{"compound": "SiNF", "space_group": "Pmn21", "system": "at 600 K", "method": "r²SCAN+rVV10", "phonon frequency below which 50% of the heat is carried for a grain size of 100 nm [1/cm]": 365, "phonon frequency below which 90% of the heat is carried for a grain size of 100 nm [1/cm]": 642}
{"compound": "Ca₃PCl₃", "space_group": "Pm-3m", "system": "calculated at 600 K", "method": "r²SCAN+rVV10", "phonon frequency below which 50% of the heat is carried for a grain size of 100 nm [1/cm]": 118, "phonon frequency below which 90% of the heat is carried for a grain size of 100 nm [1/cm]": 236}
{"compound": "In₂ZnSe₂S₂", "space_group": "P1", "system": "calculated at 600 K", "method": "r²SCAN+rVV10", "phonon frequency below which 50% of the heat is carried for a grain size of 100 nm [1/cm]": 41, "phonon frequency below which 90% of the heat is carried for a grain size of 100 nm [1/cm]": 71}
{"compound": "BaLiAs", "space_group": "P-6m2", "system": "calculated at 600 K", "method": "r²SCAN+rVV10", "phonon frequency below which 50% of the heat is carried for a grain size of 100 nm [1/cm]": 64, "phonon frequency below which 90% of the heat is carried for a grain size of 100 nm [1/cm]": 111}
{"compound": "CrLaBaO₄", "space_group": "I4mm", "system": "calculated at 300 K", "method": "r²SCAN+U", "phonon frequency below which 50% of the heat is carried for a grain size of 100 nm [1/cm]": 78, "phonon frequency below which 90% of the heat is carried for a grain size of 100 nm [1/cm]": 348}
{"compound": "BiTlRb₂", "space_group": "P2₁/m", "system": "calculated at 300 K", "method": "r²SCAN+rVV10", "phonon frequency below which 50% of the heat is carried for a grain size of 100 nm [1/cm]": 21, "phonon frequency below which 90% of the heat is carried for a grain size of 100 nm [1/cm]": 55}
{"compound": "Zr₃O₃N₂", "space_group": "Cmc2₁", "system": "calculated at 600 K", "method": "r2SCAN meta-GGA", "phonon frequency below which 50% of the heat is carried for a grain size of 100 nm [1/cm]": 87, "phonon frequency below which 90% of the heat is carried for a grain size of 100 nm [1/cm]": 303}
{"compound": "ZnCd₂Hg₂Te₅", "space_group": "I-4m2", "system": "calculated at 300 K", "method": "r²SCAN+rVV10", "phonon frequency below which 50% of the heat is carried for a grain size of 100 nm [1/cm]": 47, "phonon frequency below which 90% of the heat is carried for a grain size of 100 nm [1/cm]": 83}
{"compound": "Sr2InGaO5", "space_group": "Cmc21", "system": "at 300 K", "method": "r2SCAN meta-GGA", "phonon frequency below which 50% of the heat is carried for a grain size of 100 nm [1/cm]": 93, "phonon frequency below which 90% of the heat is carried for a grain size of 100 nm [1/cm]": 210}
{"compound": "BeAs2", "space_group": "C2/c", "system": "at 300 K", "method": "r2SCAN meta-GGA", "phonon frequency below which 50% of the heat is carried for a grain size of 100 nm [1/cm]": 97, "phonon frequency below which 90% of the heat is carried for a grain size of 100 nm [1/cm]": 194}
{"compound": "Ti₃Si", "space_group": "P4₂/n", "system": "calculated at 300 K", "method": "r2SCAN meta-GGA", "phonon frequency below which 50% of the heat is carried for a grain size of 100 nm [1/cm]": 89, "phonon frequency below which 90% of the heat is carried for a grain size of 100 nm [1/cm]": 182}
{"compound": "BaAl2Ti2O8", "space_group": "P-3", "system": "at 300 K", "method": "r2SCAN meta-GGA", "phonon frequency below which 50% of the heat is carried for a grain size of 100 nm [1/cm]": 92, "phonon frequency below which 90% of the heat is carried for a grain size of 100 nm [1/cm]": 303}